First-principles data

When orthorhombic CoNi5 [No. 65] (on the lattice of CoCu5) is calculated with PBEsol, the DOS near E_F (about ±0.2 eV) is 1.492 states/eV per atom, the spin polarisation in the vicinity of the Fermi level is -76.85 % and the largest atomic spin magnetic moment is 1.827 μB.